Computed values

Pt3Zn2Si (R-3m) by PBEsol → elastic stiffness constant C44 35.41 GPa, Poisson's ratio (Voigt–Reuss–Hill average) 0.363, longitudinal acoustic velocity (polycrystalline average) 4.386 km/s, shear sound speed (polycrystalline) 2.031 km/s, Debye temperature derived from elastic moduli 275.0 K
TaTiMg (P4/nmm) by EAM (force field) → elastic stiffness constant C44 54.22 GPa, Poisson's ratio (Voigt–Reuss–Hill average) 0.314
RbCuF3 (I4/mcm) by HSE06 → elastic stiffness constant C44 24.05 GPa, highest Γ-point phonon frequency of the simulation cell 519.3 cm⁻¹, Poisson's ratio (Voigt–Reuss–Hill average) 0.233, longitudinal acoustic velocity (polycrystalline average) 3.817 km/s, shear sound speed (polycrystalline) 2.252 km/s, Debye temperature derived from elastic moduli 300.2 K
HgCd4SeTe4 (I-4) by PET-OMat-S+D3(BJ) (machine-learned potential) → elastic stiffness constant C44 18.69 GPa, Poisson's ratio (Voigt–Reuss–Hill average) 0.362, longitudinal acoustic velocity (polycrystalline average) 3.068 km/s, shear sound speed (polycrystalline) 1.426 km/s, Debye temperature derived from elastic moduli 148.3 K
In3P2As (P63mc) by PET-OMat-S (machine-learned potential) → elastic stiffness constant C44 24.53 GPa, Poisson's ratio (Voigt–Reuss–Hill average) 0.273, empirical Vickers hardness estimate 4.317 GPa, longitudinal acoustic velocity (polycrystalline average) 4.345 km/s, shear sound speed (polycrystalline) 2.429 km/s, Debye temperature derived from elastic moduli 266.7 K
Ba2AuO4 (I4/mmm) by MACE-MPA-0 (machine-learned potential) → elastic stiffness constant C44 28.28 GPa, Poisson's ratio (Voigt–Reuss–Hill average) 0.293, longitudinal acoustic velocity (polycrystalline average) 3.948 km/s, shear sound speed (polycrystalline) 2.137 km/s, Debye temperature derived from elastic moduli 275.2 K
Ti5ZnGa2 (I4/mmm) by MACE-MPA-0 (machine-learned potential) → elastic stiffness constant C44 86.55 GPa, Poisson's ratio (Voigt–Reuss–Hill average) 0.307, longitudinal acoustic velocity (polycrystalline average) 5.626 km/s, shear sound speed (polycrystalline) 2.969 km/s, Debye temperature derived from elastic moduli 392.3 K
Rb2LiCoCl6 (P-3m1) by PET-OMat-S (machine-learned potential) → elastic stiffness constant C44 0.95 GPa, Poisson's ratio (Voigt–Reuss–Hill average) 0.323, longitudinal acoustic velocity (polycrystalline average) 2.348 km/s, shear sound speed (polycrystalline) 1.201 km/s, Debye temperature derived from elastic moduli 134.5 K
ZnHg7Se4Te4 (P3m1) by Stillinger-Weber (force field) → elastic stiffness constant C44 15.80 GPa, highest Γ-point phonon frequency of the simulation cell 278.5 cm⁻¹, mixing energy relative to Zn2SeTe and Hg2SeTe in the P3m1 structure 7.391 meV atom⁻¹, Poisson's ratio (Voigt–Reuss–Hill average) 0.343, longitudinal acoustic velocity (polycrystalline average) 2.979 km/s, shear sound speed (polycrystalline) 1.455 km/s
Sr6GeO8 (Fm-3m) by PBEsol → elastic stiffness constant C44 52.90 GPa, Poisson's ratio (Voigt–Reuss–Hill average) 0.251
Zn4Se3Te (I-42m) by SevenNet-l3i5 (machine-learned potential) → elastic stiffness constant C44 28.12 GPa, Poisson's ratio (Voigt–Reuss–Hill average) 0.338, longitudinal acoustic velocity (polycrystalline average) 3.905 km/s, shear sound speed (polycrystalline) 1.933 km/s, Debye temperature derived from elastic moduli 220.9 K
Sc4YN5 (I4/m) by PBEsol → elastic stiffness constant C44 153.3 GPa, Poisson's ratio (Voigt–Reuss–Hill average) 0.197, longitudinal acoustic velocity (polycrystalline average) 9.209 km/s, shear sound speed (polycrystalline) 5.658 km/s, Debye temperature derived from elastic moduli 815.7 K
SnPt3Sc2 (P-3m1) by SevenNet-l3i5 (machine-learned potential) → elastic stiffness constant C44 9.56 GPa, Poisson's ratio (Voigt–Reuss–Hill average) 0.437, longitudinal acoustic velocity (polycrystalline average) 3.669 km/s, shear sound speed (polycrystalline) 1.228 km/s, Debye temperature derived from elastic moduli 158.1 K
Ta2RuN3 (P-62m) by PET-OMAD-S (machine-learned potential) → elastic stiffness constant C44 132.0 GPa, Poisson's ratio (Voigt–Reuss–Hill average) 0.322, longitudinal acoustic velocity (polycrystalline average) 6.191 km/s, shear sound speed (polycrystalline) 3.175 km/s, Debye temperature derived from elastic moduli 478.0 K
VNb4Ge3 (I4/mcm) by PET-MAD-S 1.6 (machine-learned potential) → elastic stiffness constant C44 75.98 GPa, Poisson's ratio (Voigt–Reuss–Hill average) 0.266, longitudinal acoustic velocity (polycrystalline average) 6.009 km/s, shear sound speed (polycrystalline) 3.392 km/s, Debye temperature derived from elastic moduli 445.4 K
Nb4C5 (I4/m) by PET-OMat-S (machine-learned potential) → elastic stiffness constant C44 121.8 GPa, highest Γ-point phonon frequency of the simulation cell 660.5 cm⁻¹, Poisson's ratio (Voigt–Reuss–Hill average) 0.240, longitudinal acoustic velocity (polycrystalline average) 8.151 km/s, shear sound speed (polycrystalline) 4.768 km/s, Debye temperature derived from elastic moduli 682.4 K
Ag2MgGeSe4 (I-4) by PET-OMat-S (machine-learned potential) → elastic stiffness constant C44 19.61 GPa, Poisson's ratio (Voigt–Reuss–Hill average) 0.354, longitudinal acoustic velocity (polycrystalline average) 3.638 km/s, shear sound speed (polycrystalline) 1.728 km/s, Debye temperature derived from elastic moduli 193.7 K
Pd3Ta2 (I4/mmm) by SevenNet-l3i5 (machine-learned potential) → elastic stiffness constant C44 51.72 GPa, Poisson's ratio (Voigt–Reuss–Hill average) 0.401, longitudinal acoustic velocity (polycrystalline average) 4.076 km/s, shear sound speed (polycrystalline) 1.655 km/s, Debye temperature derived from elastic moduli 220.2 K
Nb2Co2Cu (P4/mbm) by PET-OMat-S (machine-learned potential) → elastic stiffness constant C44 85.67 GPa, highest Γ-point phonon frequency of the simulation cell 303.6 cm⁻¹, Poisson's ratio (Voigt–Reuss–Hill average) 0.358, longitudinal acoustic velocity (polycrystalline average) 5.544 km/s, shear sound speed (polycrystalline) 2.605 km/s, Debye temperature derived from elastic moduli 360.4 K
Sn2In3RhSc3 (P-62m) by PET-OMAD-S (machine-learned potential) → elastic stiffness constant C44 42.10 GPa, Poisson's ratio (Voigt–Reuss–Hill average) 0.326, longitudinal acoustic velocity (polycrystalline average) 4.131 km/s, shear sound speed (polycrystalline) 2.100 km/s, Debye temperature derived from elastic moduli 252.1 K
H3SBr (R3m) by PET-MAD-S 1.6+D3(BJ) (machine-learned potential) (remark: doubtful: it relaxed to a cell whose proportions differ from the given one's by over 8%) → elastic stiffness constant C44 10.25 GPa, Poisson's ratio (Voigt–Reuss–Hill average) 0.274
ScTi2Zn6 (P6/mmm) by PET-MAD-S 1.6 (machine-learned potential) → elastic stiffness constant C44 45.14 GPa, Poisson's ratio (Voigt–Reuss–Hill average) 0.253, longitudinal acoustic velocity (polycrystalline average) 4.994 km/s, shear sound speed (polycrystalline) 2.872 km/s, Debye temperature derived from elastic moduli 380.7 K
LiTaCoAl (F-43m) by PBEsol → elastic stiffness constant C44 128.7 GPa, Poisson's ratio (Voigt–Reuss–Hill average) 0.226, longitudinal acoustic velocity (polycrystalline average) 5.900 km/s, shear sound speed (polycrystalline) 3.509 km/s, Debye temperature derived from elastic moduli 495.4 K
AlCu4Ag2 (R3m) by PET-OMat-S (machine-learned potential) → elastic stiffness constant C44 28.87 GPa, Poisson's ratio (Voigt–Reuss–Hill average) 0.383, longitudinal acoustic velocity (polycrystalline average) 4.260 km/s, shear sound speed (polycrystalline) 1.854 km/s, Debye temperature derived from elastic moduli 257.5 K
AlIn3PSb3 (R3m) by PET-OMAD-S (machine-learned potential) → elastic stiffness constant C44 19.74 GPa, Poisson's ratio (Voigt–Reuss–Hill average) 0.291, empirical Vickers hardness estimate 3.433 GPa
KTl2TaSe4 (I-42m) by PBEsol → elastic stiffness constant C44 1.86 GPa
TiK3Cl6 (R-3) by PBEsol → elastic stiffness constant C44 5.53 GPa, maximum spin magnetic moment on a single atom 0.830 μ_B, Poisson's ratio (Voigt–Reuss–Hill average) 0.349, longitudinal acoustic velocity (polycrystalline average) 3.403 km/s, shear sound speed (polycrystalline) 1.639 km/s, Debye temperature derived from elastic moduli 179.2 K
HgCd4S2Se3 (R3m) by Stillinger-Weber (force field) → elastic stiffness constant C44 28.70 GPa, Poisson's ratio (Voigt–Reuss–Hill average) 0.263, longitudinal acoustic velocity (polycrystalline average) 4.068 km/s, shear sound speed (polycrystalline) 2.307 km/s, Debye temperature derived from elastic moduli 255.8 K
Al2La3 (P4/mbm) by PET-OMat-S (machine-learned potential) → elastic stiffness constant C44 26.97 GPa, Poisson's ratio (Voigt–Reuss–Hill average) 0.328
NaLiMgCoF6 (R3) by PBEsol → elastic stiffness constant C44 35.97 GPa, highest Γ-point phonon frequency of the simulation cell 491.4 cm⁻¹, maximum spin magnetic moment on a single atom 2.620 μ_B, mixing energy relative to Li2MgCoF6 and Na2MgCoF6 in the R3 structure 14.07 meV atom⁻¹, Poisson's ratio (Voigt–Reuss–Hill average) 0.305, longitudinal acoustic velocity (polycrystalline average) 5.942 km/s
OsCrKO6 (P312) by PBEsol (remark: not the ground state; doubtful) → elastic stiffness constant C44 13.37 GPa, Poisson's ratio (Voigt–Reuss–Hill average) 0.317, longitudinal acoustic velocity (polycrystalline average) 4.260 km/s, shear sound speed (polycrystalline) 2.207 km/s, Debye temperature derived from elastic moduli 301.4 K
Sn2CdBeP4 (I-4) by PET-OMat-S+D3(BJ) (machine-learned potential) → elastic stiffness constant C44 49.19 GPa, Poisson's ratio (Voigt–Reuss–Hill average) 0.270, longitudinal acoustic velocity (polycrystalline average) 5.120 km/s, shear sound speed (polycrystalline) 2.873 km/s, Debye temperature derived from elastic moduli 339.2 K